A neutral Zn vacancy in Ir$_{5}$Ta$_{4}$Zn (P4/mmm, no. 123) (40-atom supercell) was studied in DFT (PBEsol), where its D(E) averaged from about 0.4 eV below to about 0.4 eV above E$_{F}$ equals 0.763 states/eV per atom.